Calculated properties

According to DFT-r2SCAN, a (100) slab of ε-Cu3Sn (Pmmn, #59) (8.5 Å thick) (remark: doubtful: it includes the strain energy of another functional's geometry) has a surface energy of 1.0 J/m².

According to SevenNet-l3i5 (machine-learned potential), a (11-20) slab of LiGaTe2 (R3m, #160) (15.4 Å thick) has a surface energy of 0.1 J/m².

According to DFT-r2SCAN, the (010) surface of MgSnO2 (P21/m) (5.3 Å film) (remark: doubtful: it includes the strain energy of another functional's geometry) has a surface energy of 1.0 J/m².

According to DFT-r2SCAN, a (10-11) slab of Au2In3Sn (R-3m, #166) (12.0 Å thick) (remark: doubtful: it includes the strain energy of another functional's geometry) has a surface energy of 0.6 J/m².

According to PET-OMat-S (machine-learned potential), a (110) slab of TiN (8.9 Å thick) has a surface energy of 2.6 J/m².

At the DFT-PBE level, the (11-20) surface of TaN (P-6m2) (4.4 Å film) shows a surface energy of 3.1 J/m².

According to DFT-PBE, a (100) slab of LuNi2B2C (I4/mmm, #139) (6.9 Å thick) (remark: doubtful: it includes the strain energy of another functional's geometry) has a surface energy of 2.3 J/m².

According to DFT (LDA), the (110) surface of Ti2Ag (I4/mmm) (16.1 Å film) has a surface energy of 2.2 J/m².

According to PET-OMAD-S (machine-learned potential), a (110) slab of LiSi2N3 (Cmc2_1, #36) (9.2 Å thick) has a surface energy of 1.8 J/m².

According to DFT-r2SCAN, a (110) slab of Cs2SiF6 (Fm-3m, #225) (12.5 Å thick) has a surface energy of 0.2 J/m².

According to DFT-PBE, a (001) slab of ScHf4N5 (I4/m, #87) (9.0 Å thick) has a surface energy of 1.5 J/m².

According to rev-vdW-DF2, a (100) slab of MnP-type PdSn (6.1 Å thick) (remark: doubtful: it includes the strain energy of another functional's geometry) has a surface energy of 1.1 J/m².

According to PW91, a (10-11) slab of AgAl (R-3m, #166) (10.2 Å thick) has a surface energy of 0.9 J/m².

According to DFT-r2SCAN, a (001) slab of rocksalt SnSe (12.0 Å thick) has a surface energy of 0.1 J/m².

According to PET-OMat-S (machine-learned potential), a (10-10) slab of NiCdSn2 (P-3m1, #164) (11.0 Å thick) has a surface energy of 0.6 J/m².

According to PET-OMAD-S (machine-learned potential), a (010) slab of SrScSn2Si2 (Amm2, #38) (8.5 Å thick) has a surface energy of 0.6 J/m².